Simulation summary

Calculations on Si_Ag at the (111) CTB in cubic Ag [Fm-3m] (relative to its site in the bulk) with r2SCAN (VASP) (remark: not checked against measurements) yield a site energy (0.0 Å from the fault's middle, in hexagonal stacking) of -0.026 eV, a site energy (2.4 Å from the fault's middle, in cubic stacking) of -0.005 eV and a site energy (4.8 Å from the fault's middle, in cubic stacking) of 0.000 eV. Calculations on an O atom (bonded to 2 Ga and 1 Zn; 3.06 Å from the defect) at an O vacancy holding one H (charge +1; as H on metal; the missing O was bonded to 2 Ga and 1 Zn; nearest metals Ga at 1.8 Å, Zn at 2.1 Å, Ga at 2.8 Å, Zn at 2.9 Å and Ga at 3.2 Å) in amorphous Ga-Zn oxide (Ga:Zn = 1:1) with r²SCAN (remark: such values missed their lab check; a learned potential made the glass) yield a quadrupole coupling C_Q of ¹⁷O of 6.00 MHz and a field-gradient asymmetry η of 0.14. Calculations on Zr replacing Si at a full screw dislocation in cubic Si [Fd-3m] (Burgers vector 1/2⟨110⟩, line along ⟨110⟩, core structure: glide set, reconstructed with a double period, one defect per 15.4 Å of line) with HSE06 on r2SCAN geometries (remark: the same calculation in r2SCAN missed its lab check) yield a binding energy to the dislocation (positive if they attract, Fermi level 0.22 eV above the valence band) of 1.96 eV and a binding energy to the dislocation (positive if they attract, Fermi level 0.95 eV above the valence band) of 1.96 eV. With DD-PBE0 on HSE06 geometries, we obtain for an O-for-N substitution next to a Zr-for-Al substitution in w-AlN (charge -1, spin 1/2, about Cs symmetry, nucleus: Al with 4 N at 1.85 to 1.89 Å, 3.32 Å from the atom with the most spin, mean of 2 alike) (remark: the isotropic part lacks core polarization) an isotropic ²⁷Al hyperfine coupling a of 23.8 MHz and an axial ²⁷Al hyperfine coupling b (A∥ = a + 2b) of 1.41 MHz. Calculations on an F atom (no bond to the surface; accepting 3 H bonds from N) of reacted HF (split into F (with no bond to the surface) and H (on N)) on GaN(10-10), with one NH2 on each top Ga and one H on each top N (coverage 1.01 per nm²) with HSE06 ΔSCF on r2SCAN+rVV10 geometries (remark: not checked against measurements; other products may be lower) yield a core-level F 1s binding-energy shift (relative to F bonded to H in gaseous HF) of -7.62 eV. With LAK on r2SCAN geometries, we obtain for In2O3 (space group Ia-3) with 6.25% of the In atoms replaced by Pb (1.9×10²¹ cm⁻³) (periodic array of neutral dopants, site beside 6 O, at the undoped r2SCAN lattice, site symmetry 2, no spin-orbit coupling) (remark: not checked against measurements; another form is close in energy, and other methods may prefer it; its carriers are neither clearly free nor bound; the conduction band edge is ill-defined) a shift on doping of the lowest level into which the conduction band edge splits (majority spin) of -0.592 eV, a spectral weight of the lowest level into which the conduction band edge splits (majority spin) of 79 %, a shift on doping of the second-lowest level into which the conduction band edge splits (majority spin) of 1.453 eV and a spectral weight of the second-lowest level into which the conduction band edge splits (majority spin) of 19 %. Calculations on an O atom (bonded to 3 Al at 1.76 to 1.89 Å; 3.9 Å from the defect's centre; 4.3 Å into the amorphous Al2O3 from the interface at the C face (000-1) of 4H-SiC) at an O vacancy (charge 0; 2.1 Å into the amorphous Al2O3 from the interface at the C face (000-1) of 4H-SiC) in a stack of Al2O3 on 4H-SiC(0001) with HSE06 (remark: one small model of the interface) yield an intrinsic-atomic-orbital (IAO) charge of O (ground state) of -0.90 e. Calculations on SiH3N(CH3)2 on Co/Si-terminated CoSi(100) with preadsorbed Cp (1.9 nm⁻²) (1.56 nm² cell) with RPBE//rev-vdW-DF2 (remark: the same calculation in rev-vdW-DF2 missed its lab check on clean surfaces; it may split as it lands) yield an adsorption energy (negative if bound) of -0.42 eV. With PBEsol on HSE06 geometries, we obtain for an O vacancy with added S (charge +2; 5.6 Å into the amorphous Al2O3 from the interface; nearest its centre are S at 0.0 Å, O at 1.6 Å and Al at 2.3 Å) in a stack of amorphous Al2O3 film on amorphous InGaZnO4 (remark: atoms' shifts narrowly missed their lab check; one small model of the interface; includes a wider rearrangement of the stack) an initial-state O 1s binding-energy shift caused by the defect (one atom 1.6 Å from the defect's centre) of 2.39 eV, an initial-state Al 2p binding-energy shift caused by the defect (one atom 2.3 Å from the defect's centre) of 0.91 eV, an initial-state Al 2p binding-energy shift caused by the defect (one atom 2.5 Å from the defect's centre) of 0.41 eV, an initial-state O 1s binding-energy shift caused by the defect (one atom 2.7 Å from the defect's centre) of 1.05 eV, an initial-state Al 2p binding-energy shift caused by the defect (one atom 3.0 Å from the defect's centre) of 0.57 eV and an initial-state O 1s binding-energy shift caused by the defect (one atom 3.0 Å from the defect's centre) of 0.43 eV. Calculations on an In atom (bonded to 6 O at 2.08 to 2.39 Å) in amorphous In-Ga-Zn oxide (In:Ga:Zn = 3:1:1) (defect-free, quenched sample 8) with r2SCAN with semicore states (remark: such values missed their lab check, which had only other elements; a learned potential made the glass) yield a quadrupole coupling C_Q of ¹¹⁵In of -234 MHz. With r2SCAN+rVV10//rev-vdW-DF2, we obtain for the reaction dmap* → CH3N(CH3)CH2C(CH3)O* + H* on Ni-terminated δ-Ni2Si(100) (axes b < a < c) precovered with 15.3 Si per nm² (1.05 nm² cell, dmap: 1-dimethylamino-2-propoxide) (remark: not checked against measurements; the surface itself rearranges) a reaction energy (each species adsorbed separately) of 0.29 eV. Calculations on an O-for-S substitution in cubic Zn4SeS3 [P-43m] (an ordered alloy) with r2SCAN with HSE06 band edges yield an only stable charge of 0.00 e. Calculations on the etch step SF4(g) → F (on 1 Al) + SF3 (on 1 O) (SF4 breaking its S-F bond) on clean a-Al2O3 surface (1.11 nm² cell) with r2SCAN+rVV10 (remark: not checked against measurements; one patch of a glass that a learned potential made) yield a reaction energy (from the separated reactants to the product) of -2.24 eV. With rev-vdW-DF2, we obtain for the reaction Ni(acac)2(g) + 2 SiH4(g) → NiSi2(s) + 2 CH2CCHCCH(g) + 3 H2(g) + 4 H2O(g) (acac: acetylacetonate) (remark: this method missed its lab check, putting depositions too far uphill) an electronic reaction energy of 6.14 eV, a reaction free energy with each gas at 1 bar (200 °C) of 1.33 eV, a reaction free energy with each gas at 1 bar (300 °C) of 0.40 eV and a reaction free energy with each gas at 1 bar (400 °C) of -0.53 eV. With r²SCAN, we obtain for Ag diffusion along the Σ9 (221)[1-10] symmetric tilt grain boundary in fcc Rh (remark: this method missed its lab check) an activation energy including any defect formation (along [1-10]) of 2.18 eV, an activation energy including any defect formation (along [11-4]) of 2.47 eV, an activation energy in the easiest direction minus the bulk's of -1.28 eV and an activation energy in the easiest direction minus the bulk's, plus the segregation energy of -1.62 eV. Calculations on an O atom (bonded to 2 Ga and 2 Zn; 4.00 Å from the defect) at an O vacancy (charge +2; the missing O was bonded to 1 In, 1 Ga and 1 Zn; nearest metals Zn at 2.5 Å, In at 2.8 Å, Ga at 2.9 Å, Ga at 3.2 Å and Zn at 3.3 Å) in amorphous In-Ga-Zn oxide (In:Ga:Zn = 1:2:1) with r²SCAN (remark: such values missed their lab check; a learned potential made the glass) yield a quadrupole coupling C_Q of ¹⁷O of -2.02 MHz and a field-gradient asymmetry η of 0.77.